Computed values

r2SCAN predicts that Rh5Sn (Cmmm) has a mean Bader charge (Rh) of -0.18 e and a mean Bader charge (Sn) of 0.90 e.
r2SCAN predicts that Au4Mg4Ca3 (Immm) has a mean Bader charge (Ca) of 1.40 e, a mean Bader charge (Mg) of 1.43 e and a mean Bader charge (Au) of -2.48 e.
r2SCAN gives Ag2P3 (C2/m) a mean Bader charge (Ag) of 0.18 e and a mean Bader charge (P) of -0.12 e.
r2SCAN gives Rh5La7 (C2/m) a mean Bader charge (La) of 1.22 e and a mean Bader charge (Rh) of -1.70 e.
r2SCAN predicts that Al6MoZr (P4/mmm) has a mean Bader charge (Zr) of 0.74 e, a mean Bader charge (Mo) of -1.93 e and a mean Bader charge (Al) of 0.20 e.
r2SCAN gives ZnNiY (P-62m) a mean Bader charge (Y) of 1.57 e, a mean Bader charge (Ni) of -1.17 e and a mean Bader charge (Zn) of -0.40 e.
r2SCAN gives Ir2Y3Si (Pnma) a mean Bader charge (Y) of 1.64 e, a mean Bader charge (Ir) of -2.59 e and a mean Bader charge (Si) of 0.26 e.
r2SCAN predicts that Au4Pd5Ti (C2/m) has a mean Bader charge (Ti) of 1.63 e, a mean Bader charge (Pd) of -0.11 e and a mean Bader charge (Au) of -0.28 e.
r²SCAN+rVV10 gives YLaBa3S6 (R-3c) a mean Bader charge (Ba) of 1.50 e, a mean Bader charge (La) of 1.87 e, a mean Bader charge (Y) of 1.97 e and a mean Bader charge (S) of -1.39 e.
r2SCAN predicts that CoTh2 (C2/m) has a mean Bader charge (Th) of 0.67 e and a mean Bader charge (Co) of -1.33 e.
r²SCAN+rVV10 predicts that Sn2BaS3 (P2_1/m) has a mean Bader charge (Ba) of 1.48 e, a mean Bader charge (Sn) of 0.96 e and a mean Bader charge (S) of -1.13 e.
r2SCAN predicts that Ti5Si2Sb2 (Cmce) has a mean Bader charge (Ti) of 1.22 e, a mean Bader charge (Si) of -1.66 e and a mean Bader charge (Sb) of -1.38 e.
r²SCAN+rVV10 predicts that KZnPuS3 (Cmcm) has a mean Bader charge (K) of 0.84 e, a mean Bader charge (Zn) of 0.84 e, a mean Bader charge (Pu) of 1.81 e and a mean Bader charge (S) of -1.16 e.
r2SCAN gives Sc7SbS5 (Cmcm) a mean Bader charge (Sc) of 1.48 e, a mean Bader charge (Sb) of -2.05 e and a mean Bader charge (S) of -1.66 e.
r2SCAN gives Pd6Y2Si (Fm-3m) a mean Bader charge (Y) of 1.84 e, a mean Bader charge (Pd) of -0.81 e and a mean Bader charge (Si) of 1.18 e.
r2SCAN predicts that Na3YBi2S6 (C2/m) has a mean Bader charge (Na) of 0.87 e, a mean Bader charge (Y) of 2.04 e, a mean Bader charge (Bi) of 1.39 e and a mean Bader charge (S) of -1.24 e.
r2SCAN predicts that SnPdSe (P2_13) has a mean Bader charge (Pd) of -0.31 e, a mean Bader charge (Sn) of 0.87 e and a mean Bader charge (Se) of -0.56 e.
r2SCAN predicts that PtIn6Ge2 (P-62m) has a mean Bader charge (Pt) of -1.35 e, a mean Bader charge (In) of 0.43 e and a mean Bader charge (Ge) of -0.62 e.
r2SCAN gives potassium hexafluoroantimonate (P4_2/mcm) a mean Bader charge (K) of 0.94 e, a mean Bader charge (Sb) of 3.41 e and a mean Bader charge (F) of -0.73 e.
r2SCAN gives ZnCu5Ge (C2/c) a mean Bader charge (Cu) of -0.04 e, a mean Bader charge (Zn) of 0.22 e and a mean Bader charge (Ge) of -0.03 e.
r²SCAN+U gives WAlCa2O6 (P2_1/c) a mean Bader charge (Ca) of 1.60 e, a mean Bader charge (Al) of 2.60 e, a mean Bader charge (W) of 2.84 e and a mean Bader charge (O) of -1.44 e.
r²SCAN+rVV10 gives YbPo (Fm-3m) a mean Bader charge (Yb) of 1.39 e and a mean Bader charge (Po) of -1.39 e.
r2SCAN gives Ga7InY12 (I4/mcm) a mean Bader charge (Y) of 1.46 e, a mean Bader charge (In) of -2.25 e and a mean Bader charge (Ga) of -2.19 e.
r2SCAN predicts that Al2NiCa (Cmcm) has a mean Bader charge (Ca) of 1.34 e, a mean Bader charge (Ni) of -2.96 e and a mean Bader charge (Al) of 0.81 e.